First-principles data

r2SCAN predicts that SiN (space group Pnnm) has an atomic volume of 12.5 A^3/atom. PET-OMat-S (machine-learned potential) gives TiZr4In (space group P2/m) an atomic volume of 21.9 A^3/atom.